Within HSE, B on Hf's site in monoclinic HfO2 [P21/c] (net spin 2 μB at charge +1 and 1 μB at charge 0) (remark: it has rearranged away from the named sites; the same atoms are lower as another defect; the carrier changes its orbital on the way; the host also self-traps holes; from an extrapolated curve; such barriers missed their lab check, and real ones can be far lower) is found to have a classical hole-capture energy barrier from the crossing of the configuration-coordinate curves, initial charge 0 of 0.11 eV and an activation barrier for capture of a hole at charge 0, Marcus model of 0.12 eV.

A Sb-on-Si substitution in β-N<sub>4</sub>Si<sub>3</sub> (μ<sub>tot</sub>(q = 0) = 1 μB, μ<sub>tot</sub>(q = -1) = 0 μB, q = 0 in a metastable atomic configuration) was studied in HSE (remark: it has rearranged away from the named sites; one charge is never the lowest (negative U); such barriers missed their lab check, and real ones can be far lower), where its classical e⁻ capture barrier (CCD curve crossing, q<sub>initial</sub> = 0) equals 2.39 eV and its activation barrier for capture of a hole at charge -1, Marcus model equals 0.18 eV.

A Se-on-C substitution in 4H-CSi (at a hexagonal (h) C lattice site, total spin moment 0 μB in the +2 charge state and 1 μB in the +1 charge state) was studied in DD-r2SCAN (remark: from an extrapolated curve; such barriers missed their lab check, and real ones can be far lower), where its classical e⁻ capture barrier (CCD curve crossing, q<sub>initial</sub> = +2) equals 0.16 eV, its nonradiative electron capture barrier in the Marcus approximation, charge state +2 before capture equals 0.04 eV and its activation barrier for capture of a hole at charge +1, Marcus model equals 1.68 eV.

Within r²SCAN, a Ni-on-Ga substitution in β-Ga<sub>2</sub>O<sub>3</sub> [#12] (Ga site, CN = 6 (O), d<sub>avg</sub> = 2.00 Å, M = 0 μB (q = +1), 1 μB (q = 0)) (remark: from an extrapolated curve; such barriers missed their lab check, and real ones can be far lower) is found to have a classical e⁻ capture barrier (CCD curve crossing, q<sub>initial</sub> = +1) of 0.56 eV.

B on Si's site in α-quartz SiO2 [P3221] (net spin 2 μB at charge +1 and 1 μB at charge 0, in a metastable form at charge +1) was studied in HISS (remark: the same atoms are lower as another defect; the carrier changes its orbital on the way; a real capture probably passes through an excited state; from an extrapolated curve; such barriers missed their lab check, and real ones can be far lower), where its classical hole-capture energy barrier from the crossing of the configuration-coordinate curves, initial charge 0 equals 0.25 eV and its activation barrier for capture of a hole at charge 0, Marcus model equals 0.24 eV.

H at an interstitial site complexed with the Ga vacancy in monoclinic GaInO<sub>4</sub>Zn [#10] (no cation disorder, net spin moment per supercell 1 μB in charge state -1 and 0 μB in charge state -2) was studied in r²SCAN (remark: one charge is never the lowest (negative U); such barriers missed their lab check, and real ones can be far lower), where its classical e⁻ capture barrier (CCD curve crossing, q<sub>initial</sub> = -1) equals 0.20 eV, its nonradiative electron capture barrier in the Marcus approximation, charge state -1 before capture equals 0.23 eV and its activation barrier for capture of a hole at charge -2, Marcus model equals 0.04 eV.

Within HSE, a Rh-on-Ga substitution in hexagonal GaN (spin magnetic moments of 2 and 3 μB in charge states 0 and -1, respectively) (remark: from an extrapolated curve; such barriers missed their lab check, and real ones can be far lower) is found to have a classical hole-capture energy barrier from the crossing of the configuration-coordinate curves, initial charge -1 of 0.79 eV.

The Zr vacancy in m-O<sub>2</sub>Zr (spin magnetic moments of 0 and 1 μB in charge states 0 and -1, respectively) was studied in HISS (remark: a lower electronic state was found; one vibration describes it poorly; the host also self-traps holes; such barriers missed their lab check, and real ones can be far lower), where its classical hole-capture energy barrier from the crossing of the configuration-coordinate curves, initial charge -1 equals 0.05 eV.

Within HISS, a Bi-on-In substitution in bixbyite In<sub>2</sub>O<sub>3</sub> (In site, CN = 6 (O), d<sub>avg</sub> = 2.19 Å, M = 1 μB (q = +1), 0 μB (q = 0)) (remark: such barriers missed their lab check, and real ones can be far lower) is found to have a classical e⁻ capture barrier (CCD curve crossing, q<sub>initial</sub> = +1) of 0.07 eV and a nonradiative electron capture barrier in the Marcus approximation, charge state +1 before capture of 0.06 eV.

Within HSE, the Zr vacancy in monoclinic HfO<sub>4</sub>Zr [#7] (μ<sub>tot</sub>(q = -2) = 0 μB, μ<sub>tot</sub>(q = -3) = 1 μB, q = -2 in a metastable atomic configuration) (remark: a lower electronic state was found; one charge is never the lowest (negative U); the host also self-traps holes; such barriers missed their lab check, and real ones can be far lower) is found to have a classical hole-capture energy barrier from the crossing of the configuration-coordinate curves, initial charge -3 of 0.16 eV.

Within r²SCAN, Se on Si's site next to Se on Si's site in diamond cubic Si [Fd-3m] (net spin 0 μB at charge +2 and 1 μB at charge +1) (remark: from an extrapolated curve; such barriers missed their lab check, and real ones can be far lower) is found to have a classical e⁻ capture barrier (CCD curve crossing, q<sub>initial</sub> = +2) of 2.26 eV.

A Ru-on-Al substitution in wurtzite AlN (spin magnetic moments of 2 and 3 μB in charge states -1 and -2, respectively) was studied in HISS (remark: the spin is unsure; a lower electronic state was found; the carrier changes its orbital on the way; such barriers missed their lab check, and real ones can be far lower), where its classical e⁻ capture barrier (CCD curve crossing, q<sub>initial</sub> = -1) equals 0.16 eV and its nonradiative electron capture barrier in the Marcus approximation, charge state -1 before capture equals 0.14 eV.

The Si vacancy complexed with a Ga-on-Si substitution in zinc-blende GeSi [#216] (ordered-alloy cell, N↑ − N↓ equivalent to 0 μB with defect charge -1 and 1 μB with defect charge -2) was studied in HISS (remark: the same atoms are lower as another defect; the spin is unsure; a lower electronic state was found; the pair isn't bound at some charges; from an extrapolated curve; such barriers missed their lab check, and real ones can be far lower), where its classical e⁻ capture barrier (CCD curve crossing, q<sub>initial</sub> = -1) equals 0.22 eV.